Simulation summary

Compound; Space group; Method; Atomic volume [Å³/atom]
tetragonal CdF₄Sr; P4/mmm, #123; DFT (r2SCAN); 14.5